First-principles data

Compound, Space group, Case, Method, Remark, Result
Mo3W2Ta3 (0 1 0) surface, Immm, 11.2 Å thick film, PET-OMAD-S (machine-learned potential), -, surface energy σ 3.11 J/m^2
In2Ga5P2As5, Imm2, "neutral In vacancy (next to 4 As), 28-atom cell, from the pure elements", GAM, doubtful: it includes the strain energy of another functional's geometry, formation enthalpy 2.05 eV
SnCoRhTi, F-43m, "Ga dopant on a Sn site (Ga_Sn), 1 out of 8", PBEsol+DMFT, not the ground state, largest long-lived d-shell local moment in the paramagnetic state 1.106 μB; max. instantaneous d moment 1.607 μB
Sn2AuCo3 (10-10) surface, P-3m1, 11.2 Å thick film, r2SCAN, -, work function 4.42 eV
Al2Ga3ScN6, P-4m2, "Zn dopant on a Ga site (Zn_Ga) (site 1 of 2), 1 out of 12", r2SCAN, doubtful, calculated largest gap near EF 2.625 eV
AuK5I4, I4/mmm, -, LDA, -, hole conductivity effective mass (directional harmonic mean) 8.751 m₀
Hf3S2Se3Te, Cm, -, r²SCAN+D3(BJ), -, calculated largest gap near EF 0.379 eV; calculated highest occupied to lowest unoccupied eigenvalue gap 0.379 eV
A15 trivanadium silicide, -, -, WC, -, electronic DOS in a window of about ±0.4 eV centered on the Fermi energy 1.270 states/eV per atom